Computed values

Compound  Symmetry  Functional  Lattice constant a [Å]  Lattice constant c [Å]
trigonal InAuY  P31m  DFT-r2SCAN  7.674  4.026